DFT results

When the reaction [C2H3O2]* + RuCp2 → C5H5* + [C2H3O2]Ru(C5H5) (RuCp2 = bis(cyclopentadienyl)ruthenium) at a full inhibitor layer of acetic acid (bound by AcOH + OH* → C2H3O2* + H2O; 3.4 per nm²) on a-SiO2 with a surface OH coverage of 4.1 per nm² (1.45 nm² cell) is calculated with rev-vdW-DF2//r2SCAN+rVV10 (remark: not checked against measurements; from a constrained structure, not a true saddle; one patch of a glass that a learned potential made; the slab has a lower form), the saddle-point energy relative to the isolated reactants is 3.21 eV and the surface reaction barrier starting from the adsorbed state is 3.79 eV.
When an In atom (neighbours O at 2.08, 2.14, 2.21, 2.26 and 2.28 Å; H at 1.89 Å; nearest metal Zn at 3.02 Å; 1.89 Å from the defect) at an O vacancy holding two H (charge 0; as two H on metals; the missing O was bonded to 3 In and 1 Zn; nearest metals Zn at 1.9 Å, In at 2.2 Å, In at 2.2 Å, In at 2.3 Å and Zn at 3.0 Å) in InGaZnO4 (amorphous) is calculated with r2SCAN ΔSCF (remark: not checked against measurements; a learned potential made the glass), the core-electron binding energy shift ΔCEBE of In 3d from the In mean in the defect-free film is -0.08 eV.
We ran PBEsol on the Si surface vacancy on ThSi2-structured LaSi2(001) with Si termination (ideal cut, lowest-energy termination) (remark: not checked against measurements; its lowest form is 2 × Si vacancy plus Si adatom; this ideal face wouldn't be stable in equilibrium) and found that its E_f,eff (300 °C, stoichiometric bulk reference) is -0.36 eV.
We ran rev-vdW-DF2 on the reaction Ta(N(CH3)2)3(NH)* → Ta(HN(CH3)2)(N(CH3)2)2N* on N-terminated ε-TaN(10-11) (remark: this method puts whole depositions too far uphill) and found that its ΔEr (each adsorbed species calculated separately) is 0.38 eV.
We ran ωB97M-V//ωB97X-D3(BJ) on the gas-phase ligand exchange Ru(CH3)Cp(CO)2 + BH3 → RuHCp(CO)2 + BH2CH3 (remark: not checked against measurements) and found that its 298 K activation enthalpy for the singlet channel measured from the separated-reactant asymptote is 74.7 kJ/mol.
When the gas-phase reaction Se(NiPr2)2 → Se(NHiPr)(NiPr2) + propene is calculated with ωB97M(2)//PBE0-D3(BJ) (remark: not checked against measurements), the reaction enthalpy at 298 K is 60.6 kJ/mol.
When Li diffusion by exchange with a vacancy in nickel monoaluminide (NiAl) [Pm-3m] (on Ni's site, paired with a vacancy of Ni) is calculated with r²SCAN, the net atomic charge of Li from Bader analysis, lowest-energy state is 0.81 e, the m_Li, lowest-energy state is 0.0 Bohr magnetons, the ground-state relaxation volume is -0.4 Å3, the shortest Li-Al distance in the lowest-energy state is 2.51 Å and the shortest Li-Ni distance in the lowest-energy state is 2.84 Å.
When an O atom (bonded to 3 Ga; 3.29 Å from the defect) (the higher in coupling of 2 such) at interstitial H (charge -1; as a hydroxyl; nearest metals Ga at 2.2 Å, Ga at 2.7 Å, Ga at 3.0 Å, Ga at 3.2 Å and Ga at 3.3 Å) in Ga2O3 (amorphous) is calculated with HSE06 on r2SCAN geometries (remark: such values missed their lab check; a learned potential made the glass; metals trap two of the electrons, and in HSE06 such forms are almost never as stable as charge +1; includes a lasting rearrangement of the glass), the oxygen-17 quadrupolar coupling C_Q is 6.82 MHz.
When the etch step *RhBr + *Br → RhBr2(g) (the Rh is an adatom, and takes Br from the terrace) on Rh(111) with its terrace covered by 4.0 Br per nm² (0.99 nm² cell) is calculated with RPBE//r2SCAN+rVV10 (remark: not checked against measurements; its electronic state is in doubt; r2SCAN+rVV10's magnetism here may be an artefact; the open-shell product is less sure), the ΔE_des of the gaseous product is 2.55 eV and the desorption energy of the gaseous product relative to its most stable adsorbed state found is 2.71 eV.
We ran rev-vdW-DF2 on ring fragment cyclo[C(C(C)(CH3))CCC(C)CHCH] adsorbed on the Ru(0001) facet and found that its nearest surface Ru distance from adsorbate C is 1.94 Å and its longest carbon-carbon bond length in the adsorbate is 1.49 Å.
We ran HSE06 on r2SCAN geometries on a Zn atom (bonded to 4 O; 3.43 Å from the defect) at an O vacancy holding one H (charge -1; as H on metal; the missing O was bonded to 2 Ga and 1 Zn; nearest metals In at 1.8 Å, Zn at 2.1 Å, Ga at 2.7 Å, In at 3.0 Å and Ga at 3.1 Å) in amorphous In-Ga-Zn-O (In:Ga:Zn = 1:1:2) (remark: such values missed their lab check; a learned potential made the glass; it may ionize in a larger cell; metals trap two of the electrons, and in HSE06 such forms are almost never as stable as charge +1; the sign means little, as η is near 1) and found that its ⁶⁷Zn quadrupolar coupling constant C_Q is -16.5 MHz.
When the reaction CH2C(O)CHCC* → CCCHCO* + CH2* on Si-terminated CoSi2(111) is calculated with r2SCAN+rVV10//rev-vdW-DF2 (remark: not checked against measurements), the ΔEr (each adsorbed species calculated separately) is 0.85 eV.